free-standing (111) slab of polar orthorhombic (Pca21) HfO2 with 5 cation layers, polar axis along c, 4 H2O adsorbed on each surface per 45 Å² cell | LDA on r2SCAN+rVV10 geometries (remark: not checked against measurements; some molecules are loosely bound and turn easily; sensitive to the arrangement of H) | vacuum level offset ΔE_vac (positive polar face minus negative polar face) -1.51 eV